r²SCAN+rVV10 gives a full inhibitor layer of butanal (bound by butanal → C4H8O*) on amorphous MoO3 with 4.1 OH per nm² (a model of molybdenum's native oxide) (1.46 nm² cell, 4.8 molecules per nm²) (remark: one patch of a glass that a learned potential made; some protons have moved; this layer may not form) a ⟨d(C–O)⟩ for bonds to the surface of 1.41 Å, a ⟨d(C–Mo)⟩ for bonds to the surface of 2.58 Å, a ⟨d(O–Mo)⟩ for bonds to the surface of 1.92 Å, a mean charge of a molecule's largest adsorbed fragment from Bader analysis of 0.29 e and a supercell dipole moment change from the uninhibited surface, positive when the positive end points to the vacuum of 1.36 e Å.

r²SCAN+rVV10 gives an inhibitor layer of 3-hexyne (bound by hexyne + H* → C6H11*) on a-HfO2 (6.7 OH/nm²) (1.19 nm² supercell, coverage of 0.8 molecules/nm²) (remark: one patch of a glass that a learned potential made; this layer may not form) a ⟨d(C–O)⟩ for bonds to the surface of 1.35 Å, a mean charge of a molecule's largest adsorbed fragment from Bader analysis of 0.58 e and a supercell dipole moment change from the uninhibited surface, positive when the positive end points to the vacuum of -0.02 e Å.

r²SCAN+rVV10 predicts that a full inhibitor layer of butanal (bound by butanal → C4H8O*) on amorphous Al2O3 with 7.2 OH per nm² (1.11 nm² cell, 4.5 molecules per nm²) (remark: one patch of a glass that a learned potential made; some protons have moved; the slab has a lower form; this layer may not form) has a ⟨d(C–O)⟩ for bonds to the surface of 1.47 Å, a ⟨d(O–Al)⟩ for bonds to the surface of 1.79 Å, a ⟨d(C–Al)⟩ for bonds to the surface of 2.39 Å, a mean charge of a molecule's largest adsorbed fragment from Bader analysis of -0.11 e and a supercell dipole moment change from the uninhibited surface, positive when the positive end points to the vacuum of 0.32 e Å.

r²SCAN+rVV10 gives an inhibitor layer of 3-hexyne (bound by hexyne + H* → C6H11*) on a-SiO2 (4.1 OH/nm²) (1.45 nm² supercell, coverage of 0.7 molecules/nm²) (remark: one patch of a glass that a learned potential made; the slab has a lower form; this layer may not form) a ⟨d(C–O)⟩ for bonds to the surface of 1.39 Å, a mean charge of a molecule's largest adsorbed fragment from Bader analysis of 0.63 e and a supercell dipole moment change from the uninhibited surface, positive when the positive end points to the vacuum of -0.05 e Å.

r²SCAN+rVV10 predicts that a full inhibitor layer of 3-hexyne (bound by hexyne + H* → C6H11*) on a-Ta2O5 (4.7 OH/nm²) (1.27 nm² supercell, coverage of 3.1 molecules/nm²) (remark: one patch of a glass that a learned potential made; the slab has a lower form; this layer may not form) has a ⟨d(C–O)⟩ for bonds to the surface of 1.36 Å, a mean charge of a molecule's largest adsorbed fragment from Bader analysis of 0.66 e and a supercell dipole moment change from the uninhibited surface, positive when the positive end points to the vacuum of 0.23 e Å.

r²SCAN+rVV10 predicts that an inhibitor layer of butanal (bound by butanal + H* → C4H9O*) on hydroxylated monoclinic ZrO2(-111) with 4.5 bridging OH nm⁻² (1.33 nm² supercell, coverage of 0.8 molecules/nm²) has a ⟨d(C–O)⟩ for bonds to the surface of 1.37 Å, a ⟨d(O–Zr)⟩ for bonds to the surface of 2.34 Å, a mean charge of a molecule's largest adsorbed fragment from Bader analysis of 0.57 e and a supercell dipole moment change from the uninhibited surface, positive when the positive end points to the vacuum of 0.11 e Å.